DFT-r2SCAN run on the fcc Al(111) / C11b MoSi2(110) junction, listed from the bottom up, matched at 7:3 surface cells, strained by up to 2.5%, each crystal's close-packed rows turned from the last one's by 19° (remark: this method missed its lab check; an idealized interface) finished: work of adhesion of MoSi2 on Al = 2.29 J/m²
RPBE run on fcc Rh(111) / 1 atomic plane of hcp Ti(0001) / fcc Rh(111) junction, listed from the bottom up, matched at 16:13:16 surface cells, strained by up to 1%, each crystal's close-packed rows turned from the last one's by 14° then 14°, the two leads twinned (remark: the same calculation in r2SCAN missed its lab check; an idealized interface) finished: work of adhesion between the Ti and the upper Rh = 4.88 J/m²
DFT-r2SCAN run on fcc Ir(111) / Mo-terminated A15 Mo3Si(001) junction, listed from the bottom up, matched at 15:4 surface cells, strained by up to 1.1%, each crystal's close-packed rows turned from the last one's by 14° (remark: this method missed its lab check; an idealized interface) finished: work of adhesion of Mo3Si on Ir = 5.40 J/m²
RPBE run on W(110)/2 ML Ti(0001)/W(110) (bcc/hcp/bcc) stack, listed from the bottom up, matched at 15:14:15 surface cells, strained by up to 1.3%, close-packed rows parallel (remark: the same calculation in r2SCAN missed its lab check; an idealized interface; a layer is distorted or partly rebuilt) finished: work of adhesion between the Ti and the upper W = 4.62 J/m²
DFT-PBEsol run on the fcc Cu(111) / Al-terminated θ-CuAl2(110) junction, listed from the bottom up, matched at 4:1 surface cells, strained by up to 2.7%, each crystal's close-packed rows turned from the last one's by 28° (remark: the same calculation in r2SCAN missed its lab check; an idealized interface) finished: work of adhesion of CuAl2 on Cu = 2.59 J/m²
DFT-r2SCAN run on fcc Rh(111)/bcc Ta(110)/fcc Rh(111) sandwich with 2 atomic layers of Ta, listed from the bottom up, matched at 11:9:11 surface cells, strained by up to 0.4%, each crystal's close-packed rows turned from the last one's by 5° then 5°, the two leads aligned (remark: this method missed its lab check; an idealized interface; it has moments that may be an artifact) finished: work of adhesion between the Ta and the upper Rh = 5.69 J/m²
DFT-PBEsol run on N-terminated rock-salt TaN(111) / hcp Ru(0001) junction, listed from the bottom up, matched at 3:4 surface cells, strained by up to 0.2%, each crystal's close-packed rows turned from the last one's by 30° (remark: the same calculation in r2SCAN missed its lab check; an idealized interface) finished: work of adhesion of Ru on TaN = 2.12 J/m²
DFT-PBEsol run on (110) bcc Mo/(001) B20 PdAl stack, listed from the bottom up, matched at 20:6 surface cells, strained by up to 0.9%, each crystal's close-packed rows turned from the last one's by 5° (remark: the same calculation in r2SCAN missed its lab check; an idealized interface) finished: work of adhesion of PdAl on Mo = 3.13 J/m²
DFT-PBEsol run on the CsCl-type RuAl(110) / 4 atomic planes of bcc W(110) / CsCl-type RuAl(110) junction, listed from the bottom up, matched at 2:4:2 surface cells, strained by up to 3.9%, close-packed rows parallel (remark: the same calculation in r2SCAN missed its lab check; an idealized interface) finished: interfacial work of adhesion between W and the overlying RuAl = 5.94 J/m²
DFT-r2SCAN run on C11b MoSi2(110) / CsCl-type IrAl(110) junction, listed from the bottom up, matched at 8:11 surface cells, strained by up to 2%, each crystal's close-packed rows turned from the last one's by 13° (remark: this method missed its lab check; an idealized interface) finished: work of adhesion between MoSi2 (bottom) and IrAl (top) = 2.90 J/m²
DFT-PBEsol run on bcc Mo(110) / Mo-terminated A15 Mo3Al(001) junction, listed from the bottom up, matched at 14:4 surface cells, strained by up to 2.3%, close-packed rows parallel (remark: the same calculation in r2SCAN missed its lab check; an idealized interface; a lower structure may exist) finished: work of adhesion of Mo3Al on Mo = 4.86 J/m²
DFT-PBEsol run on the hcp Ru(0001) / CsCl-type RuAl(110) junction, listed from the bottom up, matched at 15:8 surface cells, strained by up to 2%, close-packed rows parallel (remark: the same calculation in r2SCAN missed its lab check; an idealized interface) finished: work of adhesion of RuAl on Ru = 4.97 J/m²